At the r2SCAN+rVV10 level, the etch step (*Ge)(*Si)(*SiF)SiF + F(g) → (*Ge)(*SiF)SiF2 + *Si• (F• breaking the Si-Si back bond; Ge in place of one of the site's Si neighbours) on F/Si(100)-(2×1) with F-Si-Si-F dimers (1.18 nm² cell) shows a ΔZPE_rxn (separated reactants → product) of 0.06 eV.